Simulation summary

rock-salt InSb (Fm-3m), biaxially strained by +1.5% in the (001) plane, cell otherwise fixed by r²SCAN → density of states within about 0.2 eV of the Fermi level 0.628 states/eV per atom, mean Fermi velocity 9.608 10⁵ m/s, energy relative to the unstrained cell 5.106 meV/atom, mean in-plane stress, positive in tension 1.816 GPa
B2 IrLu (Pm-3m), (001)-plane biaxial strain: +1% by MS2 (remark: doubtful) → density of states within about 0.2 eV of the Fermi level 0.252 states/eV per atom, mean Fermi velocity 2.671 10⁵ m/s